- gas-phase reaction MgCp(OMe) → MgCp + OMe: a collision-limit estimate on ωB97M-V//PBE0-D3(BJ) (remark: not checked against measurements) log10 of an upper bound on the high-pressure rate constant in s⁻¹ (200 °C) -26.0, log10 of an upper bound on the high-pressure rate constant in s⁻¹ (300 °C) -18.3, log10 of an upper bound on the high-pressure rate constant in s⁻¹ (400 °C) -12.9
- the gas-phase reaction GaMe2(SiCl3) → GaMe2 + SiCl3: a collision-limit estimate on r2SCAN-D4//PBE0-D3(BJ) (remark: not checked against measurements) log10 of an upper bound on the high-pressure rate constant in s⁻¹ (200 °C) -12.2, log10 of an upper bound on the high-pressure rate constant in s⁻¹ (300 °C) -6.7, log10 of an upper bound on the high-pressure rate constant in s⁻¹ (400 °C) -2.9
- gas-phase reaction Ir(C5Me5)(cod) → Ir(cod) + C5Me5, cod: 1,5-cyclooctadiene: a collision-limit estimate on ωB97M-V//PBE0-D3(BJ) (remark: not checked against measurements) log10 of an upper bound on the high-pressure rate constant in s⁻¹ (200 °C) -32.7, log10 of an upper bound on the high-pressure rate constant in s⁻¹ (300 °C) -23.4, log10 of an upper bound on the high-pressure rate constant in s⁻¹ (400 °C) -16.8
- gas-phase reaction Ti(iBu)(OMe)3 → Ti(OMe)3 + iBu: a collision-limit estimate on PBE0-D3(BJ) (remark: not checked against measurements) log10 of an upper bound on the high-pressure rate constant in s⁻¹ (200 °C) -3.1, log10 of an upper bound on the high-pressure rate constant in s⁻¹ (300 °C) 1.1, log10 of an upper bound on the high-pressure rate constant in s⁻¹ (400 °C) 4.1
- gas-phase reaction [ZnCl(OMe)]2 → 2 ZnCl(OMe): a collision-limit estimate on CCSD(T)//PBE0-D3(BJ) (remark: not checked against measurements) log10 of an upper bound on the high-pressure rate constant in s⁻¹ (300 °C) 0.1, log10 of an upper bound on the high-pressure rate constant in s⁻¹ (400 °C) 2.9
- gas-phase reaction Co(OAc)3 → Co(OAc)2 + OAc: a collision-limit estimate on PBE0-D3(BJ) (remark: not checked against measurements) log10 of an upper bound on the high-pressure rate constant in s⁻¹ (200 °C) 1.0
- gas-phase reaction Mo(PF3)3 → Mo(PF3)2 + PF3: a collision-limit estimate on ωB97M(2)//PBE0-D3(BJ) (remark: not checked against measurements; a ground state's spin is unsure) log10 of an upper bound on the high-pressure rate constant in s⁻¹ (400 °C) -0.4
- gas-phase reaction HfH(OMe)3 → Hf(OMe)3 + H: a collision-limit estimate on ωB97M-V//PBE0-D3(BJ) (remark: not checked against measurements) log10 of an upper bound on the high-pressure rate constant in s⁻¹ (200 °C) -20.1, log10 of an upper bound on the high-pressure rate constant in s⁻¹ (300 °C) -13.6, log10 of an upper bound on the high-pressure rate constant in s⁻¹ (400 °C) -9.0
- gas-phase reaction W(CO)5(CNMe) → W(CO)5 + CNMe, CNMe: methyl isocyanide: a collision-limit estimate on PBE0-D3(BJ) (remark: not checked against measurements) log10 of an upper bound on the high-pressure rate constant in s⁻¹ (200 °C) -6.3, log10 of an upper bound on the high-pressure rate constant in s⁻¹ (300 °C) -2.0, log10 of an upper bound on the high-pressure rate constant in s⁻¹ (400 °C) 0.9
- gas-phase reaction CuCp(NH3) → CuCp + NH3: a collision-limit estimate on PBE0-D3(BJ) (remark: not checked against measurements) log10 of an upper bound on the high-pressure rate constant in s⁻¹ (200 °C) 0.7, log10 of an upper bound on the high-pressure rate constant in s⁻¹ (300 °C) 3.5, log10 of an upper bound on the high-pressure rate constant in s⁻¹ (400 °C) 5.5
- gas-phase reaction [YMe3]2 → 2 YMe3: a collision-limit estimate on r2SCAN-D4//PBE0-D3(BJ) (remark: not checked against measurements) log10 of an upper bound on the high-pressure rate constant in s⁻¹ (200 °C) -4.7, log10 of an upper bound on the high-pressure rate constant in s⁻¹ (300 °C) -0.4, log10 of an upper bound on the high-pressure rate constant in s⁻¹ (400 °C) 2.5
- gas-phase reaction Al(OAc)3 → Al(OAc)2 + OAc: a collision-limit estimate on r2SCAN-D4//PBE0-D3(BJ) (remark: not checked against measurements) log10 of an upper bound on the high-pressure rate constant in s⁻¹ (200 °C) -39.1, log10 of an upper bound on the high-pressure rate constant in s⁻¹ (300 °C) -28.7, log10 of an upper bound on the high-pressure rate constant in s⁻¹ (400 °C) -21.3
- the gas-phase reaction Hf(NH2)(OMe)3 → Hf(OMe)3 + NH2: a collision-limit estimate on CCSD(T)//PBE0-D3(BJ) (remark: not checked against measurements) log10 of an upper bound on the high-pressure rate constant in s⁻¹ (200 °C) -28.7, log10 of an upper bound on the high-pressure rate constant in s⁻¹ (300 °C) -20.5, log10 of an upper bound on the high-pressure rate constant in s⁻¹ (400 °C) -14.8
- gas-phase reaction Ti(vinyl)(OMe)3 → Ti(OMe)3 + vinyl: a collision-limit estimate on ωB97M(2)//PBE0-D3(BJ) (remark: not checked against measurements) log10 of an upper bound on the high-pressure rate constant in s⁻¹ (200 °C) -10.9, log10 of an upper bound on the high-pressure rate constant in s⁻¹ (300 °C) -5.6, log10 of an upper bound on the high-pressure rate constant in s⁻¹ (400 °C) -1.8
- gas-phase reaction Cr(CO)5(PF3) → Cr(CO)5 + PF3: a collision-limit estimate on r2SCAN-D4//PBE0-D3(BJ) (remark: not checked against measurements) log10 of an upper bound on the high-pressure rate constant in s⁻¹ (200 °C) 0.0, log10 of an upper bound on the high-pressure rate constant in s⁻¹ (300 °C) 3.3, log10 of an upper bound on the high-pressure rate constant in s⁻¹ (400 °C) 5.7
- gas-phase reaction TiCl3(OSiMe3) → TiCl3 + OSiMe3: a collision-limit estimate on PBE0-D3(BJ) (remark: not checked against measurements) log10 of an upper bound on the high-pressure rate constant in s⁻¹ (200 °C) -30.7, log10 of an upper bound on the high-pressure rate constant in s⁻¹ (300 °C) -21.9, log10 of an upper bound on the high-pressure rate constant in s⁻¹ (400 °C) -15.8
- gas-phase reaction TiMe(OMe)3 → Ti(OMe)3 + Me: a collision-limit estimate on CCSD(T)//PBE0-D3(BJ) (remark: not checked against measurements) log10 of an upper bound on the high-pressure rate constant in s⁻¹ (200 °C) -7.8, log10 of an upper bound on the high-pressure rate constant in s⁻¹ (300 °C) -3.2, log10 of an upper bound on the high-pressure rate constant in s⁻¹ (400 °C) 0.1
- the gas-phase reaction TiPh(OMe)3 → Ti(OMe)3 + Ph: a collision-limit estimate on r2SCAN-D4//PBE0-D3(BJ) (remark: not checked against measurements) log10 of an upper bound on the high-pressure rate constant in s⁻¹ (200 °C) -11.2, log10 of an upper bound on the high-pressure rate constant in s⁻¹ (300 °C) -5.9, log10 of an upper bound on the high-pressure rate constant in s⁻¹ (400 °C) -2.1
- gas-phase reaction Ti(iPr)(OMe)3 → Ti(OMe)3 + iPr: a collision-limit estimate on CCSD(T)//PBE0-D3(BJ) (remark: not checked against measurements) log10 of an upper bound on the high-pressure rate constant in s⁻¹ (200 °C) -4.1, log10 of an upper bound on the high-pressure rate constant in s⁻¹ (300 °C) 0.1, log10 of an upper bound on the high-pressure rate constant in s⁻¹ (400 °C) 3.1
- gas-phase reaction Sr(Me-amd)2 → Sr(Me-amd) + Me-amd, Me-amd: N,N'-dimethylacetamidinato: a collision-limit estimate on CCSD(T)//PBE0-D3(BJ) (remark: not checked against measurements; the program warned about an electronic state) log10 of an upper bound on the high-pressure rate constant in s⁻¹ (200 °C) -23.8, log10 of an upper bound on the high-pressure rate constant in s⁻¹ (300 °C) -16.0, log10 of an upper bound on the high-pressure rate constant in s⁻¹ (400 °C) -10.6
- the gas-phase reaction Ta(NMe2)5 → Ta(NMe2)4 + NMe2: a collision-limit estimate on PBE0-D3(BJ) (remark: not checked against measurements) log10 of an upper bound on the high-pressure rate constant in s⁻¹ (400 °C) 0.2
- the gas-phase reaction Ag(Me-amd) → Ag + Me-amd, Me-amd: N,N'-dimethylacetamidinato: a collision-limit estimate on CCSD(T)//PBE0-D3(BJ) (remark: not checked against measurements; the program warned about an electronic state) log10 of an upper bound on the high-pressure rate constant in s⁻¹ (200 °C) -5.2, log10 of an upper bound on the high-pressure rate constant in s⁻¹ (300 °C) -1.5, log10 of an upper bound on the high-pressure rate constant in s⁻¹ (400 °C) 1.2
- gas-phase reaction Mn(Me-amd)2 → Mn(Me-amd) + Me-amd, Me-amd: N,N'-dimethylacetamidinato: a collision-limit estimate on PBE0-D3(BJ) (remark: not checked against measurements) log10 of an upper bound on the high-pressure rate constant in s⁻¹ (200 °C) -20.0, log10 of an upper bound on the high-pressure rate constant in s⁻¹ (300 °C) -13.0, log10 of an upper bound on the high-pressure rate constant in s⁻¹ (400 °C) -8.0
- gas-phase reaction WOCl4(PH3) → WOCl4 + PH3: a collision-limit estimate on CCSD(T)//PBE0-D3(BJ) (remark: not checked against measurements) log10 of an upper bound on the high-pressure rate constant in s⁻¹ (200 °C) 12.4